formula & experiment & method & remark & result \\
\hline
R-3m Sb(0001) on Fm-3m Mg2Ge(111) & - & r2SCAN+rVV10 with HSE06 band edges & this method failed a lab check: a barrier's change between two metals on one substrate & electron barrier 0.446 eV; hole barrier -0.0243 eV \\
Dy on a GaAs(110) substrate & Dy on GaAs: Schottky barrier for electrons 0.85 eV (single crystal, (100) face, n-type, I-V) & r2SCAN with HSE06 band edges & this method failed a lab check: a barrier's change between two contacts on one III–V crystal; this method failed a lab check: a barrier's change between two nitrides or other such compounds on Si or Ge; 4f levels left out & electron barrier 0.552 eV; hole barrier 0.674 eV \\
cubic Ta(110)/cubic ZnS(110) contact & Ta on ZnS: Schottky barrier for electrons 1.1 eV (300 K, n-type, highest reported value) & r2SCAN+rVV10 with HSE06 band edges & this method failed a lab check: a barrier's change between two metals on one substrate & electron barrier 0.700 eV; hole barrier 2.70 eV \\
Tl(0001)/K-terminated cubic perovskite-type KMgF3(001) interface & - & r2SCAN+rVV10 with HSE06 band edges & - & electron barrier 4.43 eV \\
monolayer MoSe2 on Au(111) & - & r2SCAN+rVV10 with HSE06 band edges & this method failed a lab check: a barrier's change between two contacts, against spectra & electron barrier 0.737 eV; hole barrier 1.07 eV \\
Au(001)/X1 oxyorthosilicate-type La2SiO5(100) interface & - & r2SCAN+rVV10 with HSE06 band edges & - & electron barrier 3.66 eV \\
amorphous AlErO3 on GaN & - & r2SCAN with hybrid band edges & a learned potential made the glass; this method failed a lab check: barrier for electrons; 4f levels left out & electron barrier 2.07 eV \\
cubic RuAl(110)/rhombohedral KPrTe2(10-14) contact, fit 2 & - & r2SCAN+rVV10 with HSE06 band edges & this method failed a lab check: a barrier's change between two metals on one substrate; 4f levels left out & electron barrier 0.617 eV; hole barrier 0.984 eV \\
single-layer arsenene/TiSe2 & - & r2SCAN+rVV10 with HSE06 band edges & this method failed a lab check: a barrier's change between two contacts, against spectra & electron barrier 1.67 eV; hole barrier 0.432 eV \\
hexagonal Er(0001)/orthorhombic RuAl2(001) contact & - & r2SCAN+rVV10 with HSE06 band edges & this method failed a lab check: a barrier's change between two metals on one substrate; 4f levels left out & electron barrier 0.853 eV; hole barrier -0.260 eV \\
Co(0001)/rhombohedral perovskite-type LaAlO3(10−10) interface & - & r2SCAN+rVV10 with HSE06 band edges & - & electron barrier 2.01 eV \\
Cmcm LaRh(001) on Cmcm CaPtO3(010) & - & r2SCAN+rVV10 with HSE06 band edges & this method failed a lab check: a barrier's change between two metals on one substrate & electron barrier 0.599 eV; hole barrier 2.51 eV \\
monolayer antimonene on NiTe2 & - & r2SCAN+rVV10 with HSE06 band edges & this method failed a lab check: a barrier's change between two contacts, against spectra & electron barrier 0.834 eV; hole barrier 0.635 eV \\
Ir(001)/rutile-type ZnF2(110) interface & - & r2SCAN+rVV10 with HSE06 band edges & - & electron barrier 2.37 eV \\
tetragonal W2B(001)/tetragonal Sr4As2O(001) contact & - & r2SCAN+rVV10 with HSE06 band edges & this method failed a lab check: a barrier's change between two metals on one substrate & electron barrier 0.0630 eV; hole barrier 1.69 eV \\
cubic CoGa(111)/cubic AlAs(111)A contact, fit 2 & - & r2SCAN+rVV10 with HSE06 band edges & this method failed a lab check: a barrier's change between two metals on one substrate & electron barrier 0.899 eV; hole barrier 1.08 eV \\
orthorhombic Zr2Se(100)/monoclinic ZrSe3(001) contact & - & r2SCAN+rVV10 with HSE06 band edges & this method failed a lab check: a barrier's change between two metals on one substrate & electron barrier 0.0481 eV; hole barrier 0.899 eV \\
cubic CoAl(110)/rhombohedral NaInSe2(01-12) contact, fit 3 & - & r2SCAN+rVV10 with HSE06 band edges & this method failed a lab check: a barrier's change between two metals on one substrate & electron barrier -0.0947 eV; hole barrier 1.88 eV \\
cubic Ta(111)/rhombohedral InSe(0001) contact & - & r2SCAN+rVV10 with HSE06 band edges & this method failed a lab check: a barrier's change between two metals on one substrate & electron barrier 0.684 eV; hole barrier 0.440 eV \\
W(111) (Im-3m)/rhombohedral InSe(0001) contact, fit 2 & - & r2SCAN+rVV10 with HSE06 band edges & this method failed a lab check: a barrier's change between two metals on one substrate & electron barrier 0.611 eV; hole barrier 0.513 eV \\
Eu on GaAs(001) & - & r2SCAN with HSE06 band edges & this method failed a lab check: a barrier's change between two contacts on one III–V crystal; this method failed a lab check: a barrier's change between two nitrides or other such compounds on Si or Ge & electron barrier 0.370 eV; hole barrier 0.855 eV \\
cubic PrPt2(110)/tetragonal AgAlTe2(101) contact & - & r2SCAN+rVV10 with HSE06 band edges & this method failed a lab check: a barrier's change between two metals on one substrate; 4f levels left out & electron barrier 0.801 eV; hole barrier 1.16 eV \\
single-layer ZrSe2/ZrN(100) & - & r2SCAN+rVV10 with HSE06 band edges & this method failed a lab check: a barrier's change between two contacts, against spectra & electron barrier 0.185 eV; hole barrier 0.857 eV \\
hexagonal AuSn(10-10)/orthorhombic SiSe2(010) contact, fit 4 & - & r2SCAN+rVV10 with HSE06 band edges & this method failed a lab check: a barrier's change between two metals on one substrate & electron barrier 0.731 eV; hole barrier 1.93 eV \\